Calculated properties

EuSmB12 [Fm-3m] by PBE+U → formation energy -0.47 eV per atom
TiNbCo4Al2 [P4/mmm] by revTPSS → net magnetic moment 0.38 μB per atom